CH3OH adsorbed on Mo(110) precovered with 10.7 F per nm², 1.12 nm² cell; rev-vdW-DF2 (remark: the layer rearranges into a lower form than its reference); minimum adsorbate–surface O–Mo distance 2.31 angstrom; maximum C–H bond distance in the adsorbate 1.10 angstrom; d(C–O) in the adsorbate 1.47 angstrom; d(O–H) in the adsorbate 1.00 angstrom